Simulation summary

formula, system, method, remark, "initial-state shift in O 1s core-electron binding energy (ΔCEBE) from its perfect-crystal value, for a single atom 0.4 Å from the defect center [eV]", "initial-state shift in O 1s core-electron binding energy (ΔCEBE) from its perfect-crystal value, for a single atom 2.4 Å from the defect center [eV]", "initial-state O 1s core-level binding-energy shift relative to the perfect crystal (single atom 2.5 Å from the defect center, lower value of the 2 inequivalent sites at that distance) [eV]", "initial-state O 1s core-level shift (CLS, binding-energy scale) from pristine bulk for one atom in the shell 2.5 Å from the defect center, higher in value of the shell's 2 site classes [eV]", "initial-state shift in O 1s core-electron binding energy (ΔCEBE) from its perfect-crystal value, for a single atom 2.8 Å from the defect center [eV]", "initial-state contribution to the O 1s XPS binding-energy shift from the pristine crystal, averaged over 2 atoms 2.9 Å from the defect centre [eV]"
m-HfO2, "pair made of a hydrogen interstitial defect and a substitutional tin impurity at the hafnium site, charge state -1", DFT (r2SCAN), such values missed their lab check, -0.08, -0.34, -0.54, -0.47, -0.20, -0.12